Simulation summary

## Hg7Cd8WSe8S8 [P1]
r2SCAN+rVV10 results
largest atomic moment: 1.35 μB
magnetisation: 0.00 T
size of the spin polarisation at Fermi level: 0.00 %
lead of parallel spins over the best other order: -15 meV per magnetic atom

## LiLa2MoO6 [P21/c]
DFT (r2SCAN) results
remark: the magnetic order is undecided
largest atomic moment: 0.48 μB
magnetisation: 0.09 T
lead of parallel spins over the best other order: 2 meV per magnetic atom

## Mn$_{4}$Fe$_{2}$Ga$_{3}$ [I4/mmm, tetragonal]
DFT (r2SCAN) results
largest atomic moment: 3.72 μB
magnetisation: 0.00 T
size of the spin polarisation at Fermi level: 0.00 %
lead of parallel spins over the best other order: -34 meV per magnetic atom

## Ba$_{4}$Fe$_{4}$O$_{11}$ [P1, triclinic]
DFT (r2SCAN) results
largest atomic moment: 3.68 μB
magnetisation: 0.00 T
lead of parallel spins over the best other order: -163 meV per magnetic atom